compound  space group  theory  formation energy [eV/atom]
rubidium barium gold telluride (Rb₂BaAu₄Te₄)  Pmm2, #25  r²SCAN  -0.81
rubidium lithium manganese phosphide (RbLiMn₂P₂)  P4/nmm, #129  r2SCAN+rVV10  -0.69